{"compound": "the aqueous cleavage of the Si-O bond of Si(OH)3-OSi(OH)3 (a cluster model of SiO2) by H3PO4", "system": "2 further explicit waters, etchant at 1 mol/L, associative path", "method": "PBE0-D3(BJ)/SMD//B3LYP-D4", "remark": "this method missed its lab check", "Gibbs energy change ΔG for forming the prereaction complex from the separated reactants at 25 °C [kJ/mol]": -7.1, "Gibbs free energy of the first transition state (Si-O bond formation) relative to the separated reactants at 25 °C [kJ/mol]": 40.8, "G(first intermediate, adduct) − G(separated reactants) at 25 °C [kJ/mol]": 36.5, "ΔG‡(TS2, H transfer) measured from the separated reactants at 25 °C [kJ/mol]": 59.4, "ΔG(IM2) relative to isolated reactants (adduct, T = 25 °C) [kJ/mol]": 52.5, "relative Gibbs energy of TS3 (Si-O scission, 25 °C, separated reactants = 0) [kJ/mol]": 72.8}
{"compound": "conversion of adsorbed CHCHCCHCHCHCCH and adsorbed oxygen into adsorbed CHCHCCHCHCHCC and adsorbed OH on Rh(100)", "method": "harmonic transition-state theory on optB88-vdW//rev-vdW-DF2", "remark": "the same calculation in rev-vdW-DF2 missed its lab check on barriers", "log10 of the forward rate constant in s⁻¹ at 200 °C, per site at unit coverages": 0.3, "log10 of the forward rate constant in s⁻¹ at 300 °C, per site at unit coverages": 2.5, "log10 of the forward rate constant in s⁻¹ at 400 °C, per site at unit coverages": 4.1, "log₁₀(k_−1/s⁻¹), reverse step, per site with θ = 1 for each reacting adsorbate, T = 300 °C": 4.5}
{"compound": "HfZrO4 (HZO)", "space_group": "Pc", "system": "Y–H defect pair (Y_Zr–H_i), spin magnetic moments of 1 and 0 μB in charge states +1 and 0, respectively, metastable in charge state 0", "method": "HSE", "remark": "the same atoms are lower as another defect; from an extrapolated curve; such values missed their lab check", "Franck–Condon energy E_FC in final charge state +1, from the ground-state geometry of initial charge state 0 [eV]": 1.00, "Huang–Rhys factor in charge state +1, starting from the geometry of charge state 0": 29}
{"compound": "bare Ag(111) substrate", "system": "ordered monolayer of the alcohol C12H26O (R-OH → RO* + ½ H2, R = dodecyl), molecules packed at 4.63 per nm², 1 to a cell", "method": "BEEF-vdW on rev-vdW-DF2 geometries", "remark": "this kind of calculation missed its lab check; such changes were mostly too negative", "overlayer-induced change in work function ΔW [eV]": -0.67}
{"compound": "porous OSG (SiCOH) network of composition Si27C18O45H54 with three Si atoms for every two methyl groups", "system": "reaction Si-O + H2S → Si-SH + H-O of one molecule with one Si-O bond, in the product state after cleavage of one typical Si–O bond (length 1.61 Å, Si–O–Si angle 149°, Si center bound to 4 O, departing O to 2 Si)", "method": "r2SCAN+rVV10", "remark": "the glass is a bond-switching model", "r(Si_attacked–O_leaving) [Å]": 2.97, "interatomic distance from the attacked Si center to the S of the reacting molecule [Å]": 2.18, "distance between the attacking molecule's sulfur and the transferring hydrogen [Å]": 2.08, "leaving O–transferred H separation [Å]": 0.98}
{"compound": "amorphous In-Ga-Zn-O (In:Ga:Zn = 1:1:2)", "system": "In atom (bonded to 5 O; 3.90 Å from the defect) at an O vacancy holding two H (charge 0; as two H on metals; the missing O was bonded to 2 In and 2 Zn; nearest metals Zn at 1.8 Å, In at 2.2 Å, In at 2.4 Å, Zn at 2.6 Å and Ga at 3.3 Å)", "method": "r²SCAN", "remark": "such values missed their lab check, which had only other elements; a learned potential made the glass", "¹¹⁵In NQCC (C_Q) [MHz]": -213, "asymmetry parameter of the nuclear quadrupole interaction": 0.54}
{"compound": "bare Ni(111)", "system": "ordered monolayer of the carboxylic acid C13H26O2 (R-COOH → RCOO* + ½ H2, R = dodecyl), 5.5 molecules per nm², 2 per cell", "method": "optB88-vdW on rev-vdW-DF2 geometries", "remark": "not checked against measurements", "energy change per molecule on reaction of the gas with the uncoated surface (negative if energy is released) [eV]": -2.30}
{"compound": "InGaZnO4 in the amorphous phase", "system": "Zn atom (with a share of the trapped electrons; neighbours O at 1.94, 2.01 and 2.20 Å; nearest metal In at 2.65 Å; 1.89 Å from the defect) at an O vacancy holding one H (charge -1; as H on metal; the missing O was bonded to 2 In, 1 Ga and 1 Zn; nearest metals In at 1.8 Å, Zn at 1.9 Å, Ga at 2.3 Å, In at 2.6 Å and Zn at 3.0 Å)", "method": "r2SCAN ΔSCF", "remark": "not checked against measurements; a learned potential made the glass; it may ionize in a larger cell; metals trap two of the electrons, and in HSE06 such forms are almost never as stable as charge +1; without the cell's charged background, about 0.2 eV higher per unit of positive charge", "ΔE_B(Zn 2p) with respect to the pristine-film Zn average [eV]": -0.27}
{"compound": "MgZn7Se8", "space_group": "F-43m", "system": "Hf substituting for Mg, ordered alloy", "method": "r2SCAN with HSE06 band edges + a polaron self-interaction correction", "zero-phonon line for hole capture in charge state +1 [eV]": 1.78, "d_FC (hole capture, initial charge state +1) [eV]": 0.25, "mean phonon energy of the q → q + 1 hole-capture transition with q = +1 [meV]": 25, "lower-bound Huang-Rhys factor for capture of a hole by the defect with charge +1": 9.7, "classical nonradiative hole-trapping barrier (defect charge +1 before capture) [eV]": 2.37, "full width at half maximum of the emission band at 300 K for hole capture at charge +1 [eV]": 0.28}
{"compound": "4H-silicon carbide", "system": "B–Sc defect pair (B_Si–Sc_Si), most favourable atomic arrangement for each defect charge", "method": "HSE", "remark": "the pair may not be bound; not checked against measurements", "(2-/-) double acceptor level above the valence band [eV]": 1.49, "pressure coefficient of ε(-1/-2) − E_V [meV/GPa]": 8, "shift per unit pressure of the (-1/-2) trap depth measured from the conduction band edge, E_C − E_T [meV/GPa]": -6}
{"compound": "C", "space_group": "Fd-3m", "system": "B on C's site next to Mg on C's site, charge 0, spin 1/2, about Cs symmetry, nucleus: C with 4 C at 1.50 to 1.56 Å, 1.5 Å from the atom with the most spin, mean of 2 alike", "method": "DD-PBE0 on HSE06 geometries", "¹³C isotropic hyperfine parameter a_iso [MHz]": -13.3, "b(¹³C) (where A∥ = a + 2b) [MHz]": 2.33, "Voronoi spin population of the atom [electrons]": 0.008}
{"compound": "fluorinated monoclinic HfO2(001), with 7.6 bridging F per nm²", "system": "Cl atom (bonded to Ti; Cl-Ti 2.19 Å) of intact adsorbed TiCl4, coverage 0.95 per nm²", "method": "r2SCAN ΔSCF on r2SCAN+rVV10 geometries", "remark": "not checked against measurements; one of several forms of this termination; the surface is metastable, as it has a lower form", "Cl 2p3/2 binding energy shift relative to Cl bonded to Ti in gas-phase TiCl4 [eV]": -1.66, "initial-state component of the Cl 2p3/2 binding energy shift with respect to Cl bound to Ti in gaseous TiCl4 [eV]": -0.50, "final-state relaxation contribution to the Cl 2p3/2 chemical shift from chlorine bonded to titanium in the free TiCl4 molecule [eV]": -1.16}
{"compound": "amorphous ternary oxide containing indium and gallium in a mole ratio of 1 to 1", "system": "O atom (bonded to 1 In and 2 Ga; 3.54 Å from the defect) at an O vacancy holding one H (charge -1; as H on metal; the missing O was bonded to 1 In and 3 Ga; nearest metals In at 1.5 Å, Ga at 1.7 Å, Ga at 2.1 Å, Ga at 2.7 Å and Ga at 3.0 Å)", "method": "r²SCAN", "remark": "not checked against measurements; a learned potential made the glass; metals trap two of the electrons, and in HSE06 such forms are almost never as stable as charge +1; includes a lasting rearrangement of the glass; without the cell's charged background, about 0.2 eV higher per unit of positive charge; with the core hole its sign may differ", "O 1s XPS binding energy shift (initial-state approximation) referenced to the mean of all O sites in the defect-free film [eV]": -0.33, "O 1s binding energy shift in the initial-state approximation, relative to the same atom without the defect [eV]": -0.29}
{"compound": "(001)-oriented silicon strained −3.0% in plane, with its 2×1 surface capped by hydrogen", "system": "neutral Bi atom on Si's site, 2.22 nm² supercell", "method": "HSE06-D3(BJ)//r2SCAN+rVV10", "remark": "r2SCAN+rVV10 missed its lab check; a state is metallic, and so sensitive to the k-mesh; its electronic state is in doubt", "segregation energy from the ninth atomic layer to the top atomic layer, with that site's H gone to the gas as ½ H2 (negative if favourable) [eV]": -1.80}
{"compound": "MgO", "space_group": "Fm-3m", "system": "Sc on Mg's site, charge 0, spin 1/2, about D4h symmetry", "method": "PBEsol on HSE06 geometries", "remark": "not a gapped ground state in this method", "total net spin on magnesium atoms [electrons]": 0.30, "total net spin on oxygen atoms [electrons]": 0.30, "total net spin on scandium atoms [electrons]": 0.40}
{"compound": "Si52N56H16 supercell representing Si-rich amorphous SiN:H with 13 at% H", "system": "reaction Si-Si + NH3 → Si-NH2 + H-Si of one molecule with one Si-Si bond, at one 2.6 Å bond picked for a low transition state, with the attacked Si bonded to 2 N and 2 Si, and the leaving Si to 1 N and 3 Si at angles of 109°, 112° and 126° to the bond, in the product", "method": "r2SCAN+rVV10", "remark": "the glass is a bond-switching model", "attacked-Si Bader charge [e]": 2.42, "QTAIM charge of the leaving Si atom [e]": 1.50, "Bader effective charge of the N atom originating from the molecule [e]": -1.58, "Bader charge of the transferred hydrogen [e]": -0.68}
{"compound": "corundum (alumina)", "system": "C–Mg defect pair (C_Al–Mg_Al), spin-1/2 center with charge +1 and roughly C1 symmetry", "method": "PBEsol on HSE06 geometries", "total net spin on aluminum atoms [electrons]": 0.00, "total net spin on carbon atoms [electrons]": 0.00, "total net spin on magnesium atoms [electrons]": 0.00, "total net spin on oxygen atoms [electrons]": 1.00}
{"compound": "beta-Ga2O3", "space_group": "C2/m", "system": "Rh on Ga's site, charge +2, spin 1, on the Ga site with 6 O at a mean 2.00 Å, about Cs symmetry, nucleus: O with 3 Ga at 1.92 to 2.10 Å and 1 Rh at 2.01 Å, 2.01 Å from the atom with the most spin, mean of 2 alike", "method": "HSE", "smallest-magnitude principal value of the ¹⁷O hyperfine tensor [MHz]": 1.95, "intermediate-magnitude principal value of the ¹⁷O hyperfine tensor [MHz]": 4.15, "largest-magnitude principal value of the ¹⁷O hyperfine tensor [MHz]": -5.09, "core correction A_1c to the ¹⁷O Fermi-contact hyperfine coupling [MHz]": 0.69}
{"compound": "cubic yttrium oxide", "system": "Ti interstitial defect, in the most stable geometry along its diffusion pathway", "method": "HSE", "remark": "depends on the cell's size; not checked against measurements", "lowest principal value of the force dipole tensor at defect charge q = +4, Fermi level at the top of the valence band (positive when it dilates the crystal) [eV]": 20.3, "middle eigenvalue of the elastic dipole tensor, charge state +4, E_F at the valence band maximum (positive for lattice expansion) [eV]": 20.3, "elastic dipole tensor, max. principal value (q = +4, E_F at VBM, > 0 for expansion) [eV]": 22.2}
{"compound": "Al(CH3CH(CH3)O)(CH3)F + HF → Al(CH3CH(CH3)O)F2 + CH4 (gas phase)", "method": "PBE0-D3(BJ)//ωB97X-D3(BJ)", "remark": "the same calculation in ωB97M-V missed its lab check on activation energies", "activation enthalpy ΔH‡ at 298 K for the singlet pathway from isolated reactants [kJ/mol]": -23.6}
{"compound": "interstitial H in amorphous In-Ti oxide (In:Ti = 5:1)", "system": "155-atom sample no. 2", "method": "HSE06 (relaxed in HSE06)", "remark": "a learned potential made the glass; the activation energy is too high, to judge by measurements on In-Ga-Zn oxides", "activation energy for long-range migration out of the deepest trap site, charge +1 [eV]": 1.59}
{"compound": "amorphous In-Zn oxide (In:Zn = 1:2)", "system": "O atom (bonded to 4 Zn; to 3 Zn without the defect; 3.94 Å from the defect) at an O vacancy with one H 4.2 Å away (charge -1; as H on metal; the missing O was bonded to 2 In and 2 Zn; the metals nearest to the vacant site are In at 1.6 Å, Zn at 2.0 Å, Zn at 2.5 Å, In at 3.1 Å and Zn at 3.3 Å)", "method": "LAK on r2SCAN geometries", "remark": "such values missed their lab check; a learned potential made the glass; it may ionize in a larger cell; metals trap two of the electrons, and in HSE06 such forms are almost never as stable as charge +1", "oxygen-17 quadrupolar coupling C_Q [MHz]": 3.32}
{"compound": "zinc-blende gallium arsenide", "space_group": "F-43m", "system": "Sn substituting for As, spin-1/2 center with charge 0 and roughly C1 symmetry", "method": "PBEsol on HSE06 geometries", "remark": "probably depends on the cell's size; sensitive to the k-mesh", "total net spin on arsenic atoms [electrons]": 0.60, "total net spin on gallium atoms [electrons]": 0.26, "total net spin on tin atoms [electrons]": 0.13}
{"compound": "Si2CN4 (silicon carbodiimide nitride)", "space_group": "Aea2", "system": "Ni substituting for C", "method": "HSE", "remark": "this charge state isn't settled", "distance between Ni and its nearest neighbor N in the +2 charge state [Å]": 1.77, "off-center displacement of Ni (charge state +2) [Å]": 1.35, "distance between Ni and its nearest neighbor N in the +1 charge state [Å]": 1.67, "off-center displacement of Ni (charge state +1) [Å]": 1.14, "distance between Ni and its nearest neighbor N in the 0 charge state [Å]": 1.69, "off-center displacement of Ni (charge state 0) [Å]": 1.02}
{"compound": "GaAlSb2", "space_group": "P-4m2", "system": "N interstitial defect, ordered alloy", "method": "DD-RSH-CAM", "remark": "a lower state may be missing; this method missed its lab check on levels", "ZPL (e⁻ capture at q = 0) [eV]": 0.58, "E_rel (e⁻ capture at q = 0) [eV]": 0.35, "mean phonon energy ħω for electron capture at q = 0 [meV]": 26, "lower limit of the Huang-Rhys parameter for electron capture at q = 0": 13.5, "classical ΔE_b for nonradiative electron capture at charge 0 [eV]": 0.04}
{"compound": "O dangling bond (backed by one Si) near the interface of SiO2 on 3C-SiC(001)", "system": "3.6 Å into the a-SiO2 from interface 1", "method": "TASK", "remark": "one site in one model; its depth differs with its charge; the same calculation in HSE06 missed its lab check", "transition level above valence band of 3C-SiC (0/-1) [eV]": 1.03}
{"compound": "Y-substituted Pbca HfO2 (antipolar orthorhombic), Y/(all cations) = 6.25%, compensating O vacancy site fraction = 1.56%", "system": "polar-phase (001) in-plane lattice, ε_∥ = -2%, this phase in its lowest-energy epitaxial orientation, single quasirandom Hf30Y2O63 supercell", "method": "r2SCAN+rVV10", "effective coordination of Y atoms": 6.9, "average first-shell bond length of Y [Å]": 2.284, "effective coordination of Hf atoms": 6.6, "average first-shell bond length of Hf [Å]": 2.126, "effective coordination of O atoms": 3.4, "average first-shell bond length of O [Å]": 2.131}
{"compound": "amorphous Si2N2O surface with 1.7 NH2/nm², 3.4 OH/nm² and 3.4 NH/nm²", "system": "etch step (*N)(*O)2Si(NH2) + HF(g) + H2O(g) → (*N)(*O)SiF(NH2) + *OH + H2O(g) (HF breaking the Si-O back bond, with H2O as the proton's relay), fourfold-coordinated Si, initially 1.63/1.64 Å from its O neighbors and 1.71/1.72 Å from its N neighbors, 1.63 Å bond dissociates, 1.18 nm² simulation cell", "method": "HSE06-D3(BJ)//r2SCAN+rVV10", "remark": "not checked against measurements; a better way to the gas may need less; its edge-sharing tetrahedra may be unusually reactive; one patch of a glass that a learned potential made; one site of one small amorphous model; the surface is metastable, as it has a lower form", "desorption energy E_des of the volatile product [eV]": 0.89}
{"compound": "F substituting for Se in an isolated 2H-WSe2 monolayer biaxially compressed by 2%", "method": "HSE", "remark": "a lower bound, as the guest's own compounds aren't counted; not checked against measurements", "neutral dopant formation energy in W-rich conditions with F2(g) as the F reference [eV]": -1.26, "neutral dopant formation energy in Se-rich conditions with F2(g) as the F reference [eV]": -0.31}
{"compound": "AlSb", "space_group": "F-43m", "system": "recoiling Al atom, bonded to 4 Sb, 144-atom cell at 0 K, kicked along [0.27 -0.77 1], 48° from pointing at a bonded neighbour, on a line that passes 1.1 Å from the Al atom 4.2 Å ahead", "method": "r2SCAN molecular dynamics", "remark": "not checked against measurements", "excess energy of the relaxed damaged cell over the undamaged cell following a recoil of 9.95 eV [eV]": 4.65}
{"compound": "amorphous In-Ga-Zn oxide (In:Ga:Zn = 1:3:2)", "system": "Ga atom (bonded to 6 O; to 5 O without the defect; 3.99 Å from the defect) at an O vacancy (charge 0; the missing O was bonded to 1 In and 2 Zn; nearest metals Zn at 1.8 Å, In at 1.8 Å, Zn at 1.8 Å, In at 3.4 Å and In at 3.4 Å)", "method": "LAK on r2SCAN geometries", "remark": "such values missed their lab check; a learned potential made the glass", "⁷¹Ga NMR quadrupolar coupling parameter C_Q [MHz]": -21.4}
{"compound": "gas-phase reaction LaCp2(NMe2) → LaCp2 + NMe2", "method": "a collision-limit estimate on r2SCAN-D4//PBE0-D3(BJ)", "remark": "not checked against measurements", "common logarithm of an upper bound on the high-pressure-limit rate constant in s⁻¹ at 200 °C": -14.7, "common logarithm of an upper bound on the high-pressure-limit rate constant in s⁻¹ at 300 °C": -8.6, "common logarithm of an upper bound on the high-pressure-limit rate constant in s⁻¹ at 400 °C": -4.4}